Simulation summary

sixfold-coordinated site on the α-AlF₃ (01-12) surface, top Al atom (originally bonded to 6 F) carrying 1 PEt3, 1.92 nm² cell; r2SCAN+rVV10 (remark: a state may be metastable); Bader charge of the Al atom: 2.60 e; total Bader charge of the ligands: 0.18 e; outward displacement of the Al atom: -0.05 Å; length of the Al atom's shortest bond to the surface: 1.77 Å; number of the Al atom's remaining bonds to the surface: 5